Simulation summary

Crystal & Space group & Case & Method & Remark & Fault energy [mJ/m²] \\
\hline
hexagonal SiC & P6$_{3}$mc & SSSF (4,2) on (0001), 6H polytype, Zhdanov notation read towards the Si face, free-hole concentration p = 10×10²⁰ cm⁻³ & HSE06 on r2SCAN geometries & not checked against measurements; the cell has little or no gap & 1.8 \\
hexagonal GaP & P6$_{3}$mc & prismatic stacking fault (PSF) on the (11$\bar{2}$0) plane, 1/2[1$\bar{1}$01] translation across the fault plane & PBEsol on r2SCAN geometries & not checked against measurements & 499 \\
cubic AlAs & F$\bar{4}$3m & (111) ISF, n-type, carrier concentration 2×10²⁰ cm⁻³ & LDA on r2SCAN geometries & not checked against measurements & 25.2 \\
hexagonal AlN & P6$_{3}$mc & I$_{2}$ stacking fault on (0001), short repeat cell & HSE06 on r2SCAN geometries & the same calculation in r2SCAN missed its lab check on alloys & 226 \\
cubic GaAs & F$\bar{4}$3m & (111) coherent twin boundary, ortho-twin, ε$_{⊥}$ = −3%, work term at constant σ$_{⊥}$ included & PBEsol on r2SCAN geometries & not checked against measurements & 31.0 \\
cubic InAs & F$\bar{4}$3m & (111) coherent twin boundary, rotation-type twin & PBEsol on r2SCAN geometries & not checked against measurements & 15.6 \\
cubic CdTe & F$\bar{4}$3m & (111) coherent twin boundary, ortho-twin, ε$_{⊥}$ = −3%, work term at constant σ$_{⊥}$ included & PBEsol on r2SCAN geometries & not checked against measurements & 7.9 \\
cubic AlSb & F$\bar{4}$3m & (111) coherent twin boundary, rotational twin, p-type, carrier concentration 2×10^20 cm^-3 & HSE06 on r2SCAN geometries & not checked against measurements; the cell has little or no gap & 11.9 \\